{"formula": "TaTiCrC", "sg": "#164", "xc": "DFT (LDA)", "energy of formation [eV/atom]": -0.16}
{"formula": "ZrTiSi₄", "sg": "#22", "xc": "DFT-PBE", "energy of formation [eV/atom]": -0.53}
{"formula": "Zr₄Nb₂CN₅", "sg": "#6", "xc": "SevenNet-l3i5 (machine-learned potential)", "energy of formation [eV/atom]": -1.36}
{"formula": "HfSiC₂", "sg": "#156", "xc": "DFT-PBEsol", "energy of formation [eV/atom]": 0.32}